DFT results

formula & system & theory & remark & Ga 2p3/2 core-level binding energy (CLBE, from the surface's pre-adsorption vacuum level, aligned to one measured peak) [eV] \\
\hline
clean β-Ga2O3(010) surface & surface Ga atom (bonded to 5 O; 1.7 Å below the adsorbate-free surface's top heavy atom) beside intact adsorbed hexafluoroacetylacetone (enol), 0.73 nm⁻² coverage & PBEsol ΔSCF on r2SCAN+rVV10 geometries & its lab check passed, but had no case like this; the surface is metastable, as it has a lower form; its calibration, in a metal, may not carry over; at best metastable, as a reacted form is lower; a bond of the surface opens & 1122.92 \\